Q: What does r2SCAN on HSE06 geometries give for the complex formed by Sn-site In and Sn-site Al in rutile SnO₂ in P4₂/mnm, no. 136 (charge -1, spin 1/2, about Cs symmetry, nucleus: Sn with 6 O at 2.02 to 2.11 Å, 3.72 Å from the atom with the most spin) (remark: the isotropic part lacks core polarization)?
A: The isotropic ¹¹⁹Sn hyperfine coupling a is 28.2 MHz and the axial ¹¹⁹Sn hyperfine coupling b (A∥ = a + 2b) is -0.39 MHz.